Simulation summary

[r2SCAN+rVV10+SOC] Ag2Pd5La(100) (space group #139), film thickness 10.4 Å (remark: doubtful: it includes the strain energy of another functional's geometry): surface formation energy = 1.6 J/m²
[DFT-HSE06] Al3Ir(0001) (space group #194), film thickness 15.5 Å: calculated VBM–CBM gap = 0.0 eV
[r2SCAN+SOC] MgLa2Al (space group Fm-3m), (110) surface, 10.8 Å film: DOS within ~0.2 eV of E_F = 0.797 states/eV per atom
[DFT-HSE06] CaSrSSe (space group #160): calculated largest energy gap near the Fermi level = 3.128 eV, calculated energy gap between occupied and unoccupied states = 3.128 eV
[DFT-r2SCAN] Sn2Zn2Ag3CuS8 (space group #1): volume per atom = 22 Å³/atom
[OFR2] MoW3S6Se2 (space group #187): calculated largest energy gap near the Fermi level = 0.247 eV, calculated energy gap between occupied and unoccupied states = 0.247 eV
[DFT-HSE06] InCu2Pt3 (space group #12): DOS within ~0.4 eV of E_F = 0.263 states/eV per atom
[DFT-PBEsol] Pt3Ge2 (space group #63), Re on the Pt site (10-fold site), x_Re = 16.7%: DOS within ~0.4 eV of E_F = 0.486 states/eV per atom
[DFT (LDA)] PdTlF3 (space group #221), neutral F self-interstitial, 40-site supercell, all Δμ = 0 relative to the elemental phases (remark: doubtful: it includes the strain energy of another functional's geometry): formation energy E_f = -1.1 eV
[optPBE-vdW] NbBa2O4(001) (space group #139), film thickness 13.2 Å: calculated VBM–CBM gap = 0.0 eV
[DFT-PBEsol] Ti3SnC (space group P4/mbm), (100) surface, 11.8 Å film: work function = 2.9 eV
[DFT-PBEsol] AlW3 (space group #223), Zn on the Al site, 1/8 substitution: DOS within ~0.4 eV of E_F = 0.371 states/eV per atom